Calculated properties

tantalum at the Σ13 (431) symmetric tilt boundary about the [-111] axis in fcc copper, on Cu sites, solute coverage 1.02 atoms/nm² by LAK + Landauer transport (remark: the same calculation in r2SCAN missed its lab check on pure metals' clean boundaries; may not be converged) => increase in resistance-area product over the clean boundary 0.184 fΩ m², area-specific resistance 0.330 fΩ m², average electron reflection coefficient 27.6 %, Landauer conductance per unit area 0.8363 ×10¹⁵ S/m²
Mg at the Al site of the Σ11 (113) symmetric tilt grain boundary about [1-10] in L1₂ Al3Sc, GB solute coverage = 1.81 atoms nm⁻² by LAK + Landauer transport (remark: the same calculation in r2SCAN missed its lab check on pure metals' clean boundaries; may not be converged) => increase in resistance-area product over the clean boundary -0.1 fΩ m², area-specific resistance 1.68 fΩ m², average electron reflection coefficient 48.9 %, Landauer conductance per unit area 0.2915 ×10¹⁵ S/m²
Mn at the Σ = 9 (114)[1-10] symmetric tilt grain boundary in fcc Ir, on Ir sites, solute coverage 3.19 atoms/nm² by LDA + Landauer transport (remark: the same calculation in r2SCAN missed its lab check on pure metals' clean boundaries; a lower structure may exist; what a magnetic solute adds depends strongly on the functional; may not be converged) => increase in resistance-area product over the clean boundary 0.080 fΩ m², area-specific resistance 0.619 fΩ m², average electron reflection coefficient 56.2 %, Landauer conductance per unit area 0.9074 ×10¹⁵ S/m²
Mg-decorated Σ11 (113)[1-10] STGB of FCC Rh, on Rh sites, solute coverage 2.78 atoms/nm² by PBEsol + Landauer transport (remark: the same calculation in r2SCAN missed its lab check on pure metals' clean boundaries; may not be converged) => increase in resistance-area product over the clean boundary 0.2 fΩ m², area-specific resistance 0.402 fΩ m², average electron reflection coefficient 48.5 %, Landauer conductance per unit area 1.207 ×10¹⁵ S/m²
oxygen-containing Σ = 3 (112)[1-10] symmetrical tilt boundary in face-centred cubic Al, interstitial site, solute coverage 1.28 atoms/nm² by LAK + Landauer transport (remark: the same calculation in r2SCAN missed its lab check on pure metals' clean boundaries; may not be converged) => increase in resistance-area product over the clean boundary 0.086 fΩ m², area-specific resistance 0.437 fΩ m², average electron reflection coefficient 37.8 %, Landauer conductance per unit area 0.8652 ×10¹⁵ S/m²
Ag solute at the bcc Mo Σ3 (110) twist boundary, on Mo sites, solute coverage 1.19 atoms/nm² by r2SCAN + Landauer transport (remark: this method missed its lab check on pure metals' clean boundaries; may not be converged) => increase in resistance-area product over the clean boundary 0.089 fΩ m², area-specific resistance 0.849 fΩ m², average electron reflection coefficient 49.6 %, Landauer conductance per unit area 0.5836 ×10¹⁵ S/m²
Mo occupying the Ni sublattice at the Σ9 (221)[1-10] symmetric tilt boundary of CsCl-structured NiAl, GB solute coverage = 1.35 atoms nm⁻² by LAK + Landauer transport (remark: the same calculation in r2SCAN missed its lab check on pure metals' clean boundaries; a lower structure may exist; may not be converged) => increase in resistance-area product over the clean boundary 0.12 fΩ m², area-specific resistance 1.30 fΩ m², average electron reflection coefficient 57.9 %, Landauer conductance per unit area 0.4451 ×10¹⁵ S/m²
Σ7(321)[-111] symmetric tilt GB of CsCl-type RuAl with Mn replacing Ru, GB solute coverage = 3.0 atoms nm⁻² by LDA + Landauer transport (remark: the same calculation in r2SCAN missed its lab check on pure metals' clean boundaries; what a magnetic solute adds depends strongly on the functional; may not be converged) => increase in resistance-area product over the clean boundary 0.23 fΩ m², area-specific resistance 1.29 fΩ m², average electron reflection coefficient 63.9 %, Landauer conductance per unit area 0.4940 ×10¹⁵ S/m²
Ti impurity at the bcc W Σ9 (114)[1-10] symmetric tilt GB, on W sites, solute coverage 2.35 atoms/nm² by LAK + Landauer transport (remark: the same calculation in r2SCAN missed its lab check on pure metals' clean boundaries; may not be converged) => increase in resistance-area product over the clean boundary -0.040 fΩ m², area-specific resistance 1.50 fΩ m², average electron reflection coefficient 53.4 %, Landauer conductance per unit area 0.3561 ×10¹⁵ S/m²
Ti substituting for Ni at the (011) twin boundary in MnP-type NiSi, 1.51 solute atoms per nm² by r2SCAN + Landauer transport (remark: this method missed its lab check on pure metals' clean boundaries; may not be converged) => increase in resistance-area product over the clean boundary 0.080 fΩ m², area-specific resistance 1.92 fΩ m², average electron reflection coefficient 51.9 %, Landauer conductance per unit area 0.2706 ×10¹⁵ S/m²